DFT results

Task: estimate the r2SCAN+rVV10 result for atomic F adsorbed on chlorinated α-Al2O3(0001), with 5.1 terminal Cl and 5.1 bridging OH per nm² (at an adsorbate coverage of 0.73 per square nanometre) (remark: not checked against measurements; distant slab atoms move, so it may depend on the cell's size; at best metastable, as a reacted form is lower in r2SCAN+rVV10).
Answer: energy of adsorption, negative when adsorption is favorable -2.09 eV and E_ads (vs. ½ F2) -1.23 eV

Task: estimate the PBE0-D3(BJ)//ωB97X-D3(BJ) result for the reaction RuH2(CO)4(g) → RuH2(CO)3(g) + CO(g) (remark: not checked against measurements).
Answer: D_0 1.66 eV

Q: What does HSE06-D3(BJ)//r2SCAN+rVV10 give for the reaction O-H* + Ru(EtCp)(dmpd) → O-Ru(EtCp)* + Hdmpd (Ru(EtCp)(dmpd) = (2,4-dimethylpentadienyl)(ethylcyclopentadienyl)ruthenium) at a full inhibitor layer of (dimethylamino)trimethylsilane (bound by SiMe3(NMe2) + H* → SiC3H9* + C2H7N; 0.7 per nm²) on methylated amorphous SiO2 (a model of SiOCH), with 2.8 Si-CH3 and 1.4 OH per nm² (1.45 nm² cell) (remark: not checked against measurements; one patch of a glass that a learned potential made; the slab may have a lower form)?
A: The energy change of reaction from isolated reactants to adsorbed products is 0.20 eV and the reaction energy including product desorption, relative to the separated reactants is 1.68 eV.

Task: estimate the r2SCAN result for Rh_Ag at the ISF on the (111) plane in Ag (Fm-3m) (remark: this method missed its lab check).
Answer: Δγ per 1% of sites (dilute random solution estimate) 2.1 mJ/m²

Task: estimate the LAK on r2SCAN geometries result for an O atom (neighbours Ga at 1.89 Å (which has 3 O), Ga at 1.89 Å (4 O), Ga at 1.89 Å (3 O); 2.65 Å from the defect) at an O vacancy holding one H (charge 0; as H on metal; the missing O was bonded to 2 Ga and 1 Zn; nearest metals Zn at 1.9 Å, Ga at 2.0 Å, Ga at 2.5 Å, Ga at 2.7 Å and Ga at 3.2 Å) in amorphous Ga-Zn-O with Ga:Zn = 2:1 (remark: a learned potential made the glass; this form is never the stable one in HSE06).
Answer: local s spin magnetization inside the PAW sphere 0.008 electrons and atomic p spin population (PAW sphere) 0.086 electrons

Task: estimate the r2SCAN-D4//ωB97X-D3(BJ) result for the gas-phase dissociation P(vinyl)3 → P(vinyl)2 + C2H3 (remark: not checked against measurements).
Answer: D_0 2.77 eV

Q: What does r2SCAN on r2SCAN+rVV10 geometries give for a Ta atom (bonded to 5 Cl, and to O of the surface) of intact adsorbed TaCl5 on pristine surface of amorphous InGaZnO4 (surface concentration Γ = 0.86 nm⁻²) (remark: one small patch, and a learned potential made the glass; partly dissociated, with a bond stretched by over 18%; a bond of the surface opens)?
A: The ground-state q_Bader(Ta) is 2.59 e.

Q: What does harmonic transition-state theory on r2SCAN+rVV10//rev-vdW-DF2 give for cleavage of hydrogen from surface-bound SiHF3, with SiF3 and H both staying adsorbed, on tetragonal MoSi2(112) terminated by silicon (remark: the same calculation in rev-vdW-DF2 missed its lab check on barriers)?
A: The log10 of the forward rate constant in s⁻¹ at 200 °C is 4.6, the log10 of the forward rate constant in s⁻¹ at 300 °C is 5.8, the log10 of the forward rate constant in s⁻¹ at 400 °C is 6.6, the 300 °C reverse rate constant per site at unit coverages, log10(k/s⁻¹) is -3.4 and the base-10 logarithm of the reactive sticking coefficient at 300 °C is -7.3.

Q: What does LAK on r2SCAN geometries give for a Ga atom (with a share of the trapped electrons; neighbours O at 1.89, 1.90 and 1.96 Å; nearest metal Ga at 2.49 Å; 2.37 Å from the defect) at interstitial H (charge -1; as a hydroxyl; nearest metals Zn at 2.3 Å, Ga at 2.4 Å, Ga at 2.4 Å, In at 2.8 Å and In at 3.2 Å) in amorphous In-Ga-Zn oxide (In:Ga:Zn = 1:3:2) (remark: such values missed their lab check; a learned potential made the glass; metals trap two of the electrons, and in HSE06 such forms are almost never as stable as charge +1; includes a lasting rearrangement of the glass)?
A: The C_Q(⁷¹Ga) is -19.6 MHz and the quadrupole asymmetry parameter η is 0.41.

Task: estimate the LAK + Landauer transport result for the H-doped (21-31) twin boundary in hcp Ru (interstitial solute, 3.21×10¹⁴ atoms/cm²) (remark: the same calculation in r2SCAN missed its lab check on pure metals' clean boundaries; may not be converged).
Answer: excess specific resistance relative to the clean boundary 0.004 fΩ m², RA product 0.782 fΩ m², electron reflection coefficient R (mean) 54.3 % and ballistic Landauer conductance per unit area 0.6937 ×10¹⁵ S/m²

Task: estimate the r2SCAN + dilute-defect thermodynamics with r2SCAN vibrations result for a Ca-on-Si antisite defect in CaSi (Cmcm) (remark: not checked against measurements; uses lower magnetic states in which it wasn't relaxed).
Answer: base-10 logarithm of the equilibrium number of defects per lattice site at 400 °C in the stoichiometric compound -24.2, log10 ceq (per lattice site) at 400 °C, Ca-rich by 0.2 at.% -9.0 and log10 ceq (per lattice site) at 400 °C, Si-rich by 0.2 at.% -37.1

Q: What does LC-ωPBE-D3(BJ)/SMD//B3LYP-D4 with no outer waters give for the aqueous conversion of [Ce(C2H3O2)(H2O)7]²⁺ (tricapped trigonal prismatic, doublet, ligand bound by 2 carboxyl O) to [Ce(C2H3O2)(H2O)8]²⁺ (capped square antiprismatic, doublet, ligand bound by 1 carboxyl O) (balanced by liquid water; ligand, in any protonation state: acetate) (remark: not checked against measurements)?
A: The standard Gibbs energy change at 25 °C is 8.7 kJ mol⁻¹.

Q: What does RPBE//rev-vdW-DF2 give for the reaction NHN* → N2* + H* on N-terminated ε-TaN(10-11) (remark: not checked against measurements)?
A: The reaction energy at infinite separation of the adsorbed species is -0.32 eV.

Task: estimate the ωB97M-V//ωB97X-D3(BJ) result for gaseous CuFCl (name: chlorofluorocopper).
Answer: vertical IE 11.79 eV

Task: estimate the PBEsol result for vanadium hopping between interstitial positions in diamond (C) (path: the lowest for long-range travel, charge 0) (remark: a rival form or path lies close; the same calculation in r2SCAN missed its lab check).
Answer: lowest eigenvalue of the saddle-point elastic dipole tensor relative to the orientation-averaged ground state (positive for lattice expansion) -42.5 eV, middle eigenvalue of ΔP = P_saddle − ⟨P_ground state⟩, with ⟨ ⟩ the average over orientations (positive for lattice expansion) 22.9 eV and max. principal value of the migration dipole tensor, transition state minus orientational average of the ground state (> 0 for expansion) 22.9 eV

Task: estimate the HSE06 + Boltzmann transport with a constant mean free path result for Ir3MgSi7 (R-3c) (after r2SCAN structural relaxation) (remark: not checked against measurements).
Answer: transverse orbital magnetoresistance Δρ/ρ at Bλ = 100 T nm (averaged over three axes) 1.7 %, transverse orbital magnetoresistance Δρ/ρ at Bλ = 1000 T nm (averaged over three axes) 29 %, longitudinal Lorentz-force magnetoresistance Δρ/ρ0 (three-axis mean, B × mean free path = 100 T nm) 0.85 % and longitudinal Lorentz-force magnetoresistance Δρ/ρ0 (three-axis mean, B × mean free path = 1000 T nm) 13 %